{"formula": "orthorhombic In2ScYN4", "sg": "Pmm2", "case": "-3% [001] uniaxial strain", "xc": "PET-OMat-S+D3(BJ) (machine-learned potential)", "volume per atom [A^3/atom]": 13}
{"formula": "orthorhombic Al4NP3", "sg": "Amm2", "case": "external pressure of 8 GPa", "xc": "WC", "volume per atom [A^3/atom]": 16}
{"formula": "tetragonal KGaS2 (potassium thiogallate)", "sg": "I4/mcm", "xc": "HISS", "volume per atom [A^3/atom]": 23}
{"formula": "trigonal Mo2TiS5Se", "sg": "P3m1", "xc": "rVV10", "volume per atom [A^3/atom]": 19}
{"formula": "orthorhombic PdPtMgGe", "sg": "Pmmm", "xc": "r²SCAN", "volume per atom [A^3/atom]": 15}
{"formula": "cubic Sn2Ca", "sg": "Fd-3m", "xc": "AM05", "volume per atom [A^3/atom]": 28}
{"formula": "cubic GaZnRhMg", "sg": "F-43m", "xc": "r²SCAN", "volume per atom [A^3/atom]": 15}
{"formula": "Pb4STe3", "sg": "C2/m", "case": "+1.5% uniaxial strain along [010]", "xc": "PBEsol", "volume per atom [A^3/atom]": 31}
{"formula": "Li2Cu2SeTe", "sg": "P-6m2", "xc": "PET-MAD-S 1.6 (machine-learned potential)", "volume per atom [A^3/atom]": 19}
{"formula": "tetragonal VTa2C2Si", "sg": "I4mm", "xc": "r²SCAN", "volume per atom [A^3/atom]": 13}
{"formula": "tetragonal NaCs2AsBr5Cl", "sg": "I4mm", "xc": "PBEsol", "volume per atom [A^3/atom]": 33}
{"formula": "orthorhombic Al2GaSbAs2", "sg": "Imm2", "xc": "r²SCAN", "volume per atom [A^3/atom]": 25}